Computed values

According to r2SCAN+SOC, tetragonal In4Pd5Hf (space group P4/mmm, No. 123) has a density of states within about 0.4 eV of the Fermi level of 0.352 states/eV per atom.

At the HSE06 level, the Au_Bi defect in rhombohedral BiRh3Mg3 (space group R-3m, No. 166) (on 1 of 4 sublattice sites) shows a density of states within about 0.4 eV of the Fermi level of 0.177 states/eV per atom.

At the optPBE-vdW level, V substituting for Mn in CrMnAs (space group P4/nmm) (1 in 8) shows a density of states within about 0.4 eV of the Fermi level of 0.924 states/eV per atom, a spin polarisation near the Fermi level of -1.69 %, a net spin moment of the cell of 1.613 μB and a largest spin moment on one atom of 2.684 μB.

At the r2SCAN+SOC level, P substituting for N (site 3 of 3) in HfTa5N6 (space group P-3m1) (1 in 24) shows a density of states within about 0.4 eV of the Fermi level of 0.292 states/eV per atom.

According to SCAN, the V_W^{0} defect in cubic AlMoWTi (space group F-43m, No. 216) (32-atom supercell) has a density of states within about 0.4 eV of the Fermi level of 0.747 states/eV per atom.

According to PBEsol, the Mn_Fe defect in cubic ZnPdRhFe (space group F-43m, No. 216) (on 1 of 8 sublattice sites) has a density of states within about 0.4 eV of the Fermi level of 0.681 states/eV per atom, a spin polarisation near the Fermi level of -66.72 %, a net spin moment of the cell of 32.45 μB and a largest spin moment on one atom of 3.781 μB.

According to r2SCAN, B substituting for C in Ti3C2As (space group P63/mmc) (1 in 16) has a density of states within about 0.4 eV of the Fermi level of 0.416 states/eV per atom.

According to HSEsol, the Bi_Ru defect in marcasite-type RuN2 (on 1 of 8 sublattice sites) has a density of states within about 0.4 eV of the Fermi level of 0.215 states/eV per atom.